Computed values

one H atom on free-standing monolayer h-BN with a single B vacancy whose 3 rim atoms are replaced by O by transition-state theory on r2SCAN+rVV10 (remark: not checked against measurements; the atom probably desorbs more easily than it passes; rough, by a factor of ten or more; no tunnelling) → log₁₀ of the rate in s⁻¹ of crossing the membrane's permeation barrier from the landing site (T = 25 °C) -10.3, log10(A / s⁻¹) for passage through the sheet from the landing site at 25 °C 9.3, log₁₀ of the rate in s⁻¹ of crossing the membrane's permeation barrier from the landing site (T = 400 °C) 1.5, log10(A / s⁻¹) for passage through the sheet from the landing site at 400 °C 10.2
4H-SiC(000-1), with one H on each top C atom, after replacing 12.2 H per nm² by Br, removal of one surface atom as CBr4(g), 0.98 nm² cell by rev-vdW-DF2//r2SCAN+rVV10 (remark: not checked against measurements; a rebuilt layer, which a real surface needn't reach; an upper bound; on the hexagonally stacked one of this polytype's two terraces) → lowest removal energy found among the sites, with any ligands supplied by the surface 3.12 eV
amorphous InGaZnO4, O atom (bonded to 2 Ga and 1 Zn; to 1 In, 2 Ga and 1 Zn without the defect; 2.75 Å from the defect) at an O vacancy holding one H (charge -1; as H on metal; the missing O was bonded to 1 In, 1 Ga and 1 Zn; nearest metals Zn at 1.7 Å, In at 1.9 Å, Ga at 2.3 Å, Ga at 2.6 Å and Ga at 3.1 Å) by DFT (r2SCAN) (remark: not checked against measurements; a learned potential made the glass; it may ionize in a larger cell; metals trap two of the electrons, and in HSE06 such forms are almost never as stable as charge +1; without the cell's charged background, about 0.2 eV higher per unit of positive charge; with the core hole its sign may differ) → initial-state ΔBE(O 1s) vs. the O mean in the defect-free film -0.13 eV, initial-state chemical shift of the O 1s XPS binding energy from the same atom's defect-free value 0.05 eV
reactant complex of the gas-phase insertion TaH3Cp2 + SiH2 → TaH2(SiH3)Cp2, spin singlet by r2SCAN-D4//ωB97X-D3(BJ) (remark: not checked against measurements) → H(298 K) − ΣH(free reactants, 298 K) -130.0 kJ mol⁻¹
gas-phase reaction RuI3 + H2 → RuHI2 + HI by CCSD(T)//PBE0-D3(BJ) (remark: not checked against measurements; the program warned about an electronic state) → 298 K reaction enthalpy 64.2 kJ mol⁻¹
surface reaction Al(CH₃)₂Cl_ad → Al(CH₃)₂_ad + Cl_ad on Al-terminated Al₃Ta(110) in the presence of 8.6 coadsorbed C per nm², slab area 1.4 × 10⁻¹⁴ cm² per cell by r2SCAN+rVV10//rev-vdW-DF2 (remark: the same calculation in rev-vdW-DF2 missed its lab check on clean surfaces' barriers; the surface itself rearranges; an adsorbed state may be short-lived; it may split as it lands; the layer has a lower arrangement that the search missed; may include a further rebuilding of the surface; further bonds break past the saddle) → forward barrier E_a,fwd, referenced to the adsorbed reactant 0.56 eV
orthorhombic PbZrO₃, interstitial Ru atom (Ruᵢ) by hybrid DFT (HSE06) (remark: a lower state may be missing; less sure for a partly filled d or f shell; the host's gap is unsure; this method missed its lab check) → charge-state transition level (+/0) referenced to the VBM 2.64 eV, charge-state transition level (+/0) under the CBM 1.28 eV, charge-state transition level (0/2-) referenced to the VBM 3.26 eV, charge-state transition level (0/2-) under the CBM 0.66 eV
the reaction CH3CH2CHC* → CH3CHCHC* + H* on Al/Cu-terminated η2-CuAl(001) (axes b < c < a) by r2SCAN+rVV10//rev-vdW-DF2 (remark: not checked against measurements) → reaction energy with each species adsorbed separately 0.26 eV
elementary step CHCOH* → CCOH* + H* at the Al/Ru-terminated (110) surface of RuAl by optB88-vdW//rev-vdW-DF2 (remark: not checked against measurements) → reaction energy with each species adsorbed separately 0.30 eV
Si vacancy with added H near the interface of HfO2/SiO2 on Si(001), 3.0 Å beneath the top (001) surface of Si in contact with SiO₂, interface 1 by hybrid DFT (HSE06) (remark: one site in one model) → net spin magnetic moment in charge state 0 1 μB, shortest bond distance from the H atom, to a neighbouring Si, charge state 0 1.488 angstrom, IAO charge of the H atom, charge state 0 -0.09 e, Hirshfeld spin population of the most spin-polarized atom, Si, charge state 0 0.48 μB
SiGe:V (F-43m, N_V = 3.7×10²⁰ cm⁻³, 1.56% of Si sites), ordered alloy, periodic dopants in charge state q = 0, undoped lattice parameters from r2SCAN, w/o SOC by TASK on r2SCAN geometries (remark: not checked against measurements) → Fermi level position below the VBM in a rigid-band model of the undoped host with the same number of holes 0.213 eV, D(E_F) for rigid bands of the pure host at matched hole density 2.7e+21 per eV per cm³
polar orthorhombic (Pca21) HfO₂ with S on 6.25% of the anion sites, unstressed Hf₃₂O₆₀S₄ supercell, single-domain, long axis labelled 1, positive 3 along the polarization relative to the fluorite parent phase by r2SCAN+rVV10 → piezoelectric tensor component e33 at fixed internal coordinates 0.49 C/m2, internal-strain term of e33 -2.28 C/m2, C33 at fixed internal atomic coordinates 410 GPa
amorphous phase of In-Ga-Zn-O with 1:1:2 cation stoichiometry, O atom (neighbours Zn at 1.89 Å (which has 4 O), Zn at 1.96 Å (4 O), In at 2.14 Å (5 O); 2.31 Å from the defect) at an O vacancy (charge +2; the missing O was bonded to 2 In and 2 Zn; nearest metals Zn at 2.3 Å, In at 2.3 Å, In at 2.3 Å, Zn at 2.8 Å and Zn at 3.2 Å) by LAK ΔSCF on r2SCAN geometries (remark: not checked against measurements; a learned potential made the glass; without the cell's charged background, about 0.2 eV higher per unit of positive charge) → O 1s BE shift vs. mean O BE of the defect-free film -0.16 eV
bare TiO₂ anatase (101) surface, O atom (bonded to H and O; donating an H bond to O) of intact adsorbed H2O2, coverage 0.86 × 10¹⁴ cm⁻² by r2SCAN ΔSCF on r2SCAN+rVV10 geometries (remark: not checked against measurements; less sure, as electrons probably drifted into a level that the hole pulls down) → O 1s core-level shift (CLS) referenced to the O with H and O as bonded neighbors in isolated gas-phase H₂O₂ -1.85 eV, ΔE_FS(O 1s) relative to O bonded to H and O in gas-phase H₂O₂ -2.25 eV
interstitial metal atom, Sc, in organosilicate low-k dielectric (SiCOH) with [CH3]/[Si] = 2/3, E_F = E_CBM − E_g/2 by DFT (r2SCAN) (remark: not checked against measurements; the glass is a bond-switching model; a higher charge may be more stable) → lowest-energy charge state 1 e
zinc-blende GaP in F-43m, Sr on Ga's site by hybrid DFT (HSE06) (remark: not checked against measurements) → charge-state transition level (0/-) referenced to the VBM 0.70 eV, charge-state transition level (0/-) under the CBM 1.56 eV
V_O–H pair near the orthorhombic Hf₀.₅Zr₀.₅O₂(100)/amorphous SiO₂ heterointerface, at a depth of 1.9 Å in amorphous SiO₂ from interface 1 by TASK (remark: one site in one model; a metastable level in HSE06; the passivant doesn't stay bonded at the defect; the same calculation in HSE06 missed its lab check) → CTL (+1/0) relative to the o-Hf₀.₅Zr₀.₅O₂ VBM 5.15 eV
α-quartz SiO₂, Sn–Cu defect pair (Sn(Si)–Cuᵢ), most stable configuration of each charge state by HSEsol (remark: not checked against measurements) → ΔV_rel (q = +1, E_F = E_V) 21.5 Å^3, relaxation volume (charge state +1, electron reservoir at the CBM) 38.2 Å^3, slope of defect formation energy vs. (001) biaxial tensile strain, charge state +1, Fermi level at VBM -92 meV/%, strain sensitivity of the defect formation energy under [100] uniaxial tensile stress, signed minimum over orientations (q = +1, Fermi level at VBM) -79 meV/%, max. dE_f/dε over orientations (uniaxial stress ∥ [100], tensile ε > 0, q = +1, E_F = E_VBM) 3 meV/%
oxidation of the Si-Si bond in the SiF₃-Si(SiH₃)(GeH₃)₂ cluster (a model for SiGe) by the HO₂⁻ anion in aqueous medium, reactants plus 3 explicit H2O, etchant conc. 1 M, multistep oxidative route by ωB97M-V/SMD//B3LYP-D4 (remark: this method missed its lab check) → gas-phase electronic energy component of the Gibbs free energy of activation at 25 °C 8.3 kJ mol⁻¹, contribution of implicit solvation to the free energy of activation at 25 °C 35.6 kJ mol⁻¹, ZPE correction to the activation free energy at 25 °C -5.0 kJ mol⁻¹, thermal enthalpy contribution to ΔG‡ at 25 °C -0.5 kJ mol⁻¹, −TΔ‡S (25 °C) 1.1 kJ mol⁻¹
Ca single atom + V_S(top) in free-standing GaS monolayer by HSE06+rVV10 on r2SCAN+rVV10 geometries (remark: the same calculation in r2SCAN+rVV10 missed its lab check) → relative energy of the permeation transition state (reference: isolated atom) -0.71 eV, energy of the penetration transition state referenced to the adatom on the pristine sheet 0.80 eV
non-crystalline Ga-Zn oxide of metal composition Ga:Zn = 5:1, Ga atom (bonded to 4 O; 3.03 Å from the defect) at an O vacancy (charge +2; the missing O was bonded to 3 Ga; nearest metals Ga at 1.9 Å, Ga at 2.6 Å, Ga at 2.8 Å, Ga at 3.0 Å and Ga at 3.0 Å) by DFT (r2SCAN) (remark: not checked against measurements; a learned potential made the glass; includes a lasting rearrangement of the glass; without the cell's charged background, about 0.2 eV higher per unit of positive charge; with the core hole its sign may differ) → initial-state ΔBE(Ga 1s) vs. the Ga mean in the defect-free film 0.08 eV, initial-state chemical shift of the Ga 1s XPS binding energy from the same atom's defect-free value 0.29 eV
amorphous phase of In-Ga-Zn-O with 2:1:1 cation stoichiometry, Ga atom (neighbours O at 1.86, 1.91, 1.96 and 1.97 Å; H at 1.79 Å; nearest metal Zn at 2.88 Å; 1.7 Å from the defect) at an O vacancy holding two H (charge +2; as one H on metal and a hydroxyl; the missing O was bonded to 1 In, 2 Ga and 1 Zn; nearest metals Ga at 1.7 Å, Zn at 2.0 Å, In at 2.2 Å, Ga at 2.9 Å and In at 3.8 Å) by HSE06 ΔSCF on r2SCAN geometries (remark: not checked against measurements; a learned potential made the glass; without the cell's charged background, about 0.2 eV higher per unit of positive charge) → Ga 2p BE shift vs. mean Ga BE of the defect-free film 0.46 eV
fully passivated Si(100)-2×1 with one OH on each dimer atom along one side of the row and one H on each along the other, band of the Si-O stretch of OH bonded to Si (2 modes per cell) at the reacting site before the step O-H* + O-MoO2Cl* → (O)2MoO2* + HCl (earlier: MoO2Cl2 binds at O-H and loses Cl as HCl), computational cell 1.2 nm² in area by r2SCAN+rVV10 → bond length averaged over the stretching bonds 1.658 angstrom, bond-parallel Cartesian force constant k_∥ between the two bonded atoms 24.1 eV/Å², share of the assigned vibration in the band 73 %
Zn on Ga's site with added H near the interface of Si3N4 on the polar faces of GaN, 3.5 Å into the GaN from interface 1, the Ga face, (0001), of GaN against Si3N4 by HISS (remark: one site in one model; its depth differs with its charge; not checked against measurements) → hydrogen binding energy (positive when bound, relative to the free atom) for a charge-conserving reaction at q = 0 4.80 eV, binding energy with respect to free atomic hydrogen (positive if favorable) for a Fermi level at the GaN valence band edge 4.80 eV, energy released on binding a free H atom with the Fermi level in the middle of the GaN band gap 3.76 eV, energy released on binding a free H atom with the Fermi level at the bottom of the GaN conduction band 1.73 eV
SnO₂ in the amorphous state, reaction Sn-O + H2O → Sn-OH + H-O of one molecule with one Sn-O bond, for one representative 2.05 Å Sn–O bond, attacked Sn coordinated by 6 O, leaving O by 3 Sn, at 102° and 130° to the breaking bond by transition-state theory on r2SCAN+rVV10 (remark: not checked against measurements; a learned potential made the glass; other bonds change too; may be several orders of magnitude too high; the search is unsure in glasses with a metal; the attacked bond doesn't fully break; includes a lasting rearrangement of the glass; no tunnelling or back reaction) → log10 per-bond rate (s⁻¹, equilibrated with 1 bar of gas, 25 °C) -19.9
CoCp2 adsorbed on bare AlN(10-10), molecular adsorbate, areal density 1.08 nm⁻² by r2SCAN+rVV10 (remark: partly dissociated, with a bond stretched by over 18%; at best metastable, as a reacted form is lower in r2SCAN+rVV10) → total Bader charge summed over the adsorbate atoms, net of nuclear charge -0.74 e, VL shift upon adsorption -0.61 eV, absolute value of the Hirshfeld magnetic moment on the adsorbate 0.96 μB
non-crystalline In-Zn oxide of metal composition In:Zn = 1:5, O atom (bonded to 4 Zn; 3.13 Å from the defect) at an O vacancy (charge 0; the missing O was bonded to 1 In and 3 Zn; nearest metals In at 2.1 Å, Zn at 2.2 Å, Zn at 2.5 Å, Zn at 2.7 Å and Zn at 3.1 Å) by LAK on r2SCAN geometries (remark: such values missed their lab check; a learned potential made the glass; it may ionize in a larger cell; the sign means little, as η is near 1) → oxygen-17 quadrupolar coupling C_Q -2.21 MHz
SiO2 on the polar faces of 4H-SiC (model 4), added P atom (bonded to 3 C at 1.89 Å; 0.6 Å into the 4H-SiC from the interface at the Si face (0001) of 4H-SiC) at a C dangling bond (backed by three C, a C on a Si site of the top layer) with P in place of the C (charge 0; 0.6 Å into the 4H-SiC from the interface at the Si face (0001) of 4H-SiC) in a stack by hybrid DFT (HSE06) (remark: one small model of the interface) → q_P (IAO, ground state) 0.57 e
clean Mo(110), band of the umbrella of CH3 bonded to two Mo and Pt (mixed with the umbrella of CH3 bonded to Pt; 2 modes per cell) at the reacting site after the step Pt(MeCp)Me3 → Pt(MeCp)Me2* + Me*, computational cell 1.1 nm² in area by rev-vdW-DF2 (remark: not checked against measurements; other bonds also changed, which the equation doesn't show; the product may have lower forms) → IR intensity per cell with the field normal to the surface 3.2 km/mol
clean Rh(111), band of the umbrella of CH3 bonded to O (one mode per cell) at the reacting site before the step OMe* → O* + CH3* (earlier: OMe is adsorbed alone), computational cell 1.0 nm² in area by rev-vdW-DF2 (remark: not checked against measurements) → IR intensity per cell with the field normal to the surface 0.1 km/mol
amorphous HfO2 with 6.7 OH per nm², Cl atom (bonded to Si, and to Hf of the surface; one of 2 alike) of intact adsorbed SiMe2Cl2, coverage 0.84 per nm² by r2SCAN ΔSCF on r2SCAN+rVV10 geometries (remark: not checked against measurements; one small patch, and a learned potential made the glass; at best metastable, as a reacted form is lower; a bond of the surface opens) → core-level Cl 2p3/2 binding-energy shift (relative to Cl bonded to Si in gaseous SiMe2Cl2) -2.89 eV, initial-state part of the Cl 2p3/2 shift (relative to Cl bonded to Si in gaseous SiMe2Cl2) -1.27 eV, final-state (screening) part of the Cl 2p3/2 shift (relative to Cl bonded to Si in gaseous SiMe2Cl2) -1.62 eV
non-crystalline In-Ga oxide of metal composition In:Ga = 1:2, Ga atom (neighbours O at 1.86, 1.91, 1.93 and 1.97 Å; nearest metal In at 3.08 Å; 2.0 Å from the defect) at an O vacancy (charge +1; the missing O was bonded to 1 In and 2 Ga; nearest metals Ga at 2.0 Å, In at 2.0 Å, Ga at 2.5 Å, Ga at 3.0 Å and Ga at 3.4 Å) by DFT (r2SCAN) (remark: a learned potential made the glass; this form is never the stable one in HSE06) → s contribution to the local spin moment in the PAW sphere 0.015 electrons, p-electron spin moment of the atom within its PAW sphere 0.016 electrons, net spin of d character in the atom's projector augmented-wave sphere 0.007 electrons